When Pnma Co2Si(001)/P6_3/mmc Zr2InN(0001) is calculated with r2SCAN+rVV10, the separation work is 4.43 J m-2, the minimum distance across the interface d_min is 2.29 Å and the Φ(Co2Si) − Φ(Zr2InN) is 0.22 eV.